First-principles data

compound  case  functional  remark  result
unpassivated germanium (100) in the p(2×2) tilted-dimer structure  surface Ge atom (bonded to 3 Ge, and to F of the adsorbate; 0.5 Å below the adsorbate-free surface's top heavy atom; one of 2 alike) beside reacted F2 (split into 2 × F (on Ge)), surface concentration Γ = 0.78 nm⁻²  r2SCAN on r2SCAN+rVV10 geometries  other products may be lower  Bader charge of Ge (ground state) 0.65 e; Bader charge of Ge (with the core hole, counting its charge) 0.43 e; range of the initial-state Ge 3d5/2 shifts over the like atoms (highest less lowest) 0.17 eV
the gas-phase reaction CaBr2 → CaBr + Br  -  a collision-limit estimate on CCSD(T)//PBE0-D3(BJ)  not checked against measurements  log10 of an upper bound on the high-pressure rate constant in s⁻¹ (200 °C) -30.4; log10 of an upper bound on the high-pressure rate constant in s⁻¹ (300 °C) -22.2; log10 of an upper bound on the high-pressure rate constant in s⁻¹ (400 °C) -16.5